First-principles data

With r²SCAN + spin-orbit coupling + Boltzmann transport with a constant mean free path, we obtain for ScNi4Sn [F-43m, no. 216] (r2SCAN-relaxed structure) (remark: the same calculation in r2SCAN missed its lab check) an ordinary weak-field Hall coefficient at 295 K (negative if electron-like) of 0.465 ×10⁻¹⁰ m³/C.
Calculations on Ca2Ir2Si [C2/c, no. 15] (r2SCAN-relaxed structure, b < c < a) with HSE06 + Boltzmann transport with a constant mean free path (remark: the same calculation in r2SCAN missed its lab check; so anisotropic that a polycrystal's value can lie far from the mean) yield an ordinary weak-field Hall coefficient at 295 K (negative if electron-like) (averaged over directions) of 2.77 ×10⁻¹⁰ m³/C.
Calculations on HfNiGe [Pnma] (r2SCAN structure, axes b < a < c) with PBEsol + Boltzmann transport with a constant relaxation time (remark: the same calculation in r2SCAN missed its lab check on Hall coefficients for a constant mean free path; so anisotropic that a polycrystal's value can lie far from the mean) yield an ordinary weak-field Hall coefficient at 295 K (negative if electron-like) (field along a) of -124 ×10⁻¹⁰ m³/C, an ordinary weak-field Hall coefficient at 295 K (negative if electron-like) (field along b) of 20.8 ×10⁻¹⁰ m³/C, an ordinary weak-field Hall coefficient at 295 K (negative if electron-like) (field along c) of 97.2 ×10⁻¹⁰ m³/C and an ordinary weak-field Hall coefficient at 295 K (negative if electron-like) (averaged over directions) of -1.88 ×10⁻¹⁰ m³/C.
With PBEsol + Boltzmann transport with a constant mean free path, we obtain for TiNi2Cu [Pmmn] (r2SCAN structure, axes a < c < b) (remark: the same calculation in r2SCAN missed its lab check; so anisotropic that a polycrystal's value can lie far from the mean) an ordinary weak-field Hall coefficient at 295 K (negative if electron-like) (field along a) of 2.02 ×10⁻¹⁰ m³/C, an ordinary weak-field Hall coefficient at 295 K (negative if electron-like) (field along b) of -0.224 ×10⁻¹⁰ m³/C, an ordinary weak-field Hall coefficient at 295 K (negative if electron-like) (field along c) of 0.745 ×10⁻¹⁰ m³/C and an ordinary weak-field Hall coefficient at 295 K (negative if electron-like) (averaged over directions) of 0.847 ×10⁻¹⁰ m³/C.
Calculations on Zr3Cu4Si2 [P-62m, no. 189] (r2SCAN-relaxed structure) with PBEsol + Boltzmann transport with a constant mean free path (remark: the same calculation in r2SCAN missed its lab check; a component's sign depends on the scattering that is assumed) yield an ordinary weak-field Hall coefficient at 295 K (negative if electron-like) (field along a) of -10.6 ×10⁻¹⁰ m³/C, an ordinary weak-field Hall coefficient at 295 K (negative if electron-like) (field along c) of -1.83 ×10⁻¹⁰ m³/C and an ordinary weak-field Hall coefficient at 295 K (negative if electron-like) (averaged over directions) of -7.69 ×10⁻¹⁰ m³/C.
Calculations on C11b tungsten silicide (r2SCAN-relaxed structure) with r²SCAN + Boltzmann transport with a constant mean free path (remark: this method missed its lab check; the bands' parts of the mean Hall coefficient nearly cancel, so unequal scattering could change even its sign) yield an ordinary weak-field Hall coefficient at 295 K (negative if electron-like) (field along a) of -11.6 ×10⁻¹⁰ m³/C, an ordinary weak-field Hall coefficient at 295 K (negative if electron-like) (field along c) of 31.9 ×10⁻¹⁰ m³/C and an ordinary weak-field Hall coefficient at 295 K (negative if electron-like) (averaged over directions) of 2.92 ×10⁻¹⁰ m³/C.
Calculations on tantalum metal [Im-3m, no. 229] (r2SCAN-relaxed structure) with LAK + Boltzmann transport with a constant mean free path (remark: the same calculation in r2SCAN missed its lab check) yield an ordinary weak-field Hall coefficient at 295 K (negative if electron-like) of 0.949 ×10⁻¹⁰ m³/C.
Calculations on A15 V3As (r2SCAN-relaxed structure) with PBEsol + Boltzmann transport with a constant mean free path (remark: the same calculation in r2SCAN missed its lab check) yield an ordinary weak-field Hall coefficient at 295 K (negative if electron-like) of 4.60 ×10⁻¹⁰ m³/C.